Calculated properties

Q: What does PBEsol+D3 give for delafossite copper indium oxide (biaxial ε∥ = -1.6%, (11-20) plane)?
A: The energy relative to the unstrained cell is 5.723 meV/atom and the mean in-plane stress, positive in tension is -4.228 GPa.

Q: What does PBE give for hexagonal Ho2Mn12Sb3P4 in P-6, no. 174?
A: The lattice constant a is 9.967 Å and the lattice constant c is 3.606 Å.

Q: What does MACE-MPA-0 (machine-learned potential) give for monoclinic Ni3Ag2CuSn2 in Pm, no. 6?
A: The shear modulus (Hill average) is 31.11 GPa, the Young's modulus (Hill average) is 85.18 GPa, the Poisson's ratio (Hill average) is 0.369, the longitudinal speed of sound in a polycrystal is 3.975 km/s, the transverse speed of sound in a polycrystal is 1.811 km/s and the elastic Debye temperature is 245.6 K.

Q: What does LDA give for a 2D form of TiSnTaTe6?
A: The energy of formation is -0.24 eV/atom.